ωB97X-D3(BJ) predicts that the insertion Al(CH₃)₂Cl(g) + SiCl₂(g) → Al(SiCl₂CH₃)(CH₃)Cl(g) has a partial charge on the product's aluminum atom (Hirshfeld scheme) of 0.47 e and a partial charge on the product's silicon atom (Hirshfeld scheme) of 0.21 e. ωB97X-D3(BJ) predicts that the insertion Al(CH₃)₂Cl(g) + SiF₂(g) → Al(SiF₂CH₃)(CH₃)Cl(g) has a partial charge on the product's aluminum atom (Hirshfeld scheme) of 0.48 e and a partial charge on the product's silicon atom (Hirshfeld scheme) of 0.35 e. ωB97X-D3(BJ) predicts that the gas-phase reaction Al(CH3CH(CH3)O)(CH3)2 + cyclo[CH2SiH2CH2SiH2] → Al(CH2SiH2CH2SiH2CH3)(CH3CH(CH3)O)(CH3) (second reactant: a molecular model of a carbosilane ring of two Si; surface modeled: a low-k organosilicate) (remark: the new group bends back onto the metal, which a surface may not allow) has a partial charge on the product's aluminum atom (Hirshfeld scheme) of 0.51 e and a q_Hirshfeld(Si) at the reaction site in the product of 0.38 e. ωB97X-D3(BJ) gives the insertion AlF₃(g) + SiF₂(g) → Al(SiF₃)F₂(g) a partial charge on the product's aluminum atom (Hirshfeld scheme) of 0.67 e and a partial charge on the product's silicon atom (Hirshfeld scheme) of 0.46 e.